DFT results

Mo2Co3Cu [P-6m2] by MACE-MPA-0 (machine-learned potential) → volume 12.7 Å³/atom
HfSnPt2Se8 [P2/m] by vdW-DF-cx → volume 23.5 Å³/atom